DFT results

Within DFT-r2SCAN, Al3As2Sb (space group Imm2) ((010) in-plane biaxial strain of +3%) is found to have a longest distance from Sb to its first shell of neighbours of 2.680 Å and a strain normal to the (010) plane of -1.506 %.
Within DFT-r2SCAN, Ga5Al3Sb4As4 (space group Amm2) (uniaxially strained by +3% along [100]) is found to have a longest distance from Sb to its first shell of neighbours of 2.653 Å and a mean transverse strain of -0.690 %.
Ga5P4Sb (space group Imm2) ((100) in-plane biaxial strain of +0.5%) was studied in DFT-HSE06, where its longest distance from Sb to its first shell of neighbours equals 2.625 Å and its strain normal to the (100) plane equals -0.249 %.
Within DFT-PBEsol, TlSbF6 (space group C2/m) ((001) in-plane biaxial strain of -1%) is found to have a longest distance from Sb to its first shell of neighbours of 1.911 Å.
Al4As3Sb (space group Pmm2) (under 6 GPa pressure) was studied in DFT-r2SCAN, where its longest distance from Sb to its first shell of neighbours equals 2.578 Å and its change in volume equals -7.077 %.
CaTlSbBr2Cl4 (space group C2) (+3% uniaxial strain along [001]) was studied in DFT-r2SCAN, where its longest distance from Sb to its first shell of neighbours equals 2.823 Å and its mean transverse strain equals -0.726 %.
Al3PSb2 (space group Imm2) was studied in DFT-r2SCAN, where its longest distance from Sb to its first shell of neighbours equals 2.675 Å.
AlGa2P2Sb (space group Cm) (+1% biaxial strain in the (100) plane) was studied in DFT-r2SCAN, where its longest distance from Sb to its first shell of neighbours equals 2.660 Å.
BiSbO3 (space group Pna21) (-1.5% uniaxial strain along [100]) was studied in DFT-r2SCAN, where its longest distance from Sb to its first shell of neighbours equals 2.017 Å and its mean transverse strain equals 0.463 %.
Within r2SCAN+D3(BJ), SbO2At (space group Cmcm) ((001) in-plane biaxial strain of -1%) is found to have a longest distance from Sb to its first shell of neighbours of 2.118 Å and a strain normal to the (001) plane of 0.490 %.
In2AlPSb2 (space group Cm) (under 1 GPa pressure) was studied in DFT-HSE06, where its longest distance from Sb to its first shell of neighbours equals 2.813 Å and its change in volume equals -1.719 %.
SrCaCdAsSb (space group Cmc2_1) (uniaxially strained by -1% along [100]) was studied in DFT-HSE06, where its longest distance from Sb to its first shell of neighbours equals 3.391 Å and its mean transverse strain equals 0.327 %.
BaSr3SbBr5 (space group Imm2) ((010) in-plane biaxial strain of -1.6%) was studied in DFT-r2SCAN, where its longest distance from Sb to its first shell of neighbours equals 3.393 Å and its strain normal to the (010) plane equals 1.089 %.
Within DFT-r2SCAN, SbNO (space group Cc) ((001) in-plane biaxial strain of +0.5%) is found to have a longest distance from Sb to its first shell of neighbours of 1.941 Å and a strain normal to the (001) plane of -0.546 %.
Within DFT-r2SCAN, In6P4SbAs (space group Cm) (-3% biaxial strain in the (010) plane) is found to have a longest distance from Sb to its first shell of neighbours of 2.731 Å and a strain normal to the (010) plane of 2.300 %.
Within r2SCAN+D3(BJ), Sb4Se3 (space group Pnma) (under 1 GPa pressure) is found to have a longest distance from Sb to its first shell of neighbours of 2.880 Å and a change in volume of -6.904 %.
Within DFT-r2SCAN, Ca2MgAsSb (space group Cmc2_1) (under 2 GPa pressure) is found to have a longest distance from Sb to its first shell of neighbours of 3.230 Å and a change in volume of -4.267 %.
LaY3Sb2Se2 (space group Pm) ((100) in-plane biaxial strain of -0.5%) was studied in DFT-r2SCAN, where its longest distance from Sb to its first shell of neighbours equals 3.143 Å and its strain normal to the (100) plane equals 0.509 %.
SbNbO4 (space group Cmc2_1) ((001) in-plane biaxial strain of -0.8%) was studied in DFT-HSE06, where its longest distance from Sb to its first shell of neighbours equals 2.187 Å and its strain normal to the (001) plane equals 0.846 %.
Within DFT-HSE06, Rb4Li2BiSb (space group Amm2) (uniaxially strained by -1.5% along [001]) is found to have a longest distance from Sb to its first shell of neighbours of 2.673 Å and a mean transverse strain of 0.462 %.
B3PAsSb (space group Cm) (uniaxially strained by -1.6% along [100]) was studied in DFT-r2SCAN, where its longest distance from Sb to its first shell of neighbours equals 2.264 Å and its mean transverse strain equals 0.180 %.
Within DFT-r2SCAN, chalcostibite CuSbS2 (uniaxially strained by +1% along [001]) is found to have a longest distance from Sb to its first shell of neighbours of 2.583 Å and a mean transverse strain of -0.207 %.
InAl2P2Sb (space group Cm) (-1.2% uniaxial strain along [100]) was studied in DFT-r2SCAN, where its longest distance from Sb to its first shell of neighbours equals 2.790 Å and its mean transverse strain equals 0.265 %.
In4Sb3P (space group Cm) (uniaxially strained by +1% along [001]) was studied in DFT-r2SCAN, where its longest distance from Sb to its first shell of neighbours equals 2.872 Å and its mean transverse strain equals -0.270 %.